First-principles data

Calculations on cryolite-type K$_3$YF$_6$ (#14) with r2SCAN (remark: the highest of several in any direction) yield a zone-centre longitudinal optic mode frequency of 472 1/cm.